Simulation summary

crystal; symmetry; theory; remark; magnetic moment [μB per atom]
Li₅NiMn₂O₈; C2/m; r2SCAN+U; the magnetic order is undecided; 0.44
BaCoO2; P3121; DFT (r2SCAN); -; 0.00